First-principles data

## RbKCo4Te4 (C2/m), no spin
DFT (PBEsol) results
cell parameter a: 15.91 angstrom
cell length b: 3.840 angstrom
cell length c: 7.678 angstrom
ρ_calc: 6.350 g/cc
mean NN distance: 2.682 angstrom

## Zr2Mn3Al (R-3m, no. 166), P = 5 GPa
r2SCAN meta-GGA results
cell parameter a: 4.873 angstrom
cell length c: 12.55 angstrom
ρ_calc: 7.222 g/cc
mean NN distance: 2.592 angstrom
mean distance d_avg of the 6 nearest atoms from the Al site: 2.521 angstrom

## Nb2S9 (C2/c, no. 15)
r²SCAN+D3(BJ) results
E_form: -0.76 eV per atom

## IrCoAl2 (P4/mmm, no. 123), +1% biaxial strain parallel to (001)
r2SCAN meta-GGA results
net magnetization: 0.10 μB per atom

## Hf4NbMoN6 (Amm2, no. 38)
DFT (PBEsol) results
calculated E_gap: 0.00 eV

## Al6Si5 (R-3c, no. 167), uniaxial strain ∥ [0001]: +2%
MN12-SX results
calculated E_gap: 0.95 eV

## NOIF4 (I4cm), at 1 GPa
DD-PBE0 results
calculated E_gap: 2.45 eV

## CoFe5 (Amm2), +1.6% uniaxial strain along [100]
DFT (PBEsol) results
remark: doubtful
maximum first-shell bond length around cobalt: 2.450 angstrom
mean transverse normal strain: -0.222 %